{"formula": "(100) 180° DW in polar Pca21-phase HfO2", "case": "tetragonal displacement pattern conserved, polar layers translated by 1/2 unit cell, (εa, εb) = (0%, +1.5%) perpendicular to P", "xc": "r²SCAN+rVV10", "remark": "not checked against measurements", "γDW [mJ/m²]": 432.7, "barrier to translate the whole wall by one step with each O remaining in its original cation tetrahedron [mJ/m²]": 4.6, "E_crit for rigid DW motion (0 K, O remaining in its cation tetrahedron) [MV/cm]": 0.64, "change in polarization across the wall, with oxygen staying in its cation tetrahedron [μC/cm²]": 103.8, "expansion normal to the domain wall [pm]": 19}
{"formula": "wurtzite ZnO, 180° domain wall, (31-40) wall plane", "case": "IDB* wall with one kink per 3.5 unit cells, moving by kink propagation, -1% biaxial strain in the basal plane", "xc": "r2SCAN", "remark": "not checked against measurements", "γDW [mJ/m²]": 197.6, "areal energy barrier for rigid domain-wall motion by one step [mJ/m²]": 73.6, "ΔP between the adjacent domains [μC/cm²]": 178.0}